DFT results

With r2SCAN meta-GGA, we obtain for Al5CoTe3O18 (C2/m, no. 12) a mean sound velocity (Debye average) of 5.60 km/s, a highest acoustic velocity v_max over all propagation directions of 9.68 km/s, a lowest elastic wave velocity along any direction of 3.58 km/s, an acoustic impedance Z (polycrystal) of 48.4 MRayl and a Cahill–Watson–Pohl κL,min at T = 300 K of 1.61 W/mK.

Calculations on Al2HgGeSb4 (I-42m, no. 121) (temperature: 600, bands: hse06, carriers: electrons, doping: 19) with strained cells' levels (r²SCAN, without spin-orbit coupling) yield a deformation potential Ξ of the conduction band of 3.6 eV.

With r²SCAN+rVV10, we obtain for AlInZnS4 (Imma, no. 74) a bulk modulus B of 88 GPa.

Calculations on Cu2BaNaSb2 (P-3m1, no. 164) with r²SCAN+rVV10 yield a theoretical Eg of 0.00 eV.